Q: What does SevenNet-0 (machine-learned potential) give for lutetium niobium nitride (Lu$_3$NbN$_4$) [Cmmm, No. 65]?
A: The lowest optical phonon at the zone centre (negative if imaginary) is 93.67 cm⁻¹.

Task: estimate the r²SCAN-L result for AlGa$_2$PSb$_2$ [P3m1, No. 156] (+1.5% strain along the [1$\bar{1}$00] axis, no transverse cell relaxation).
Answer: density of states within about 0.2 eV of the Fermi level 0.037 states/eV per atom

Task: estimate the PET-OMat-S (machine-learned potential) result for the Ta-Au-Mg compound Ta$_2$AuMg [P4/mmm, No. 123].
Answer: bulk modulus 123 GPa

Q: What does r²SCAN give for lithium metathiogermanate [Cc, No. 9]?
A: The lowest optical phonon at the zone centre (negative if imaginary) is 81.07 cm⁻¹, the mean electronic relative permittivity is 4.369 and the long-wavelength refractive index (mean over directions) is 2.090.